First-principles data

DFT-PBEsol predicts that Cu3Au-type NiPt<sub>3</sub> has a lowest optical phonon at the zone centre (negative if imaginary) of 123.5 cm⁻¹.

MACE-MPA-0 (machine-learned potential) predicts that NiCo<sub>2</sub>Sn<sub>2</sub> in No. 156 has a lowest optical phonon at the zone centre (negative if imaginary) of 78.06 cm⁻¹.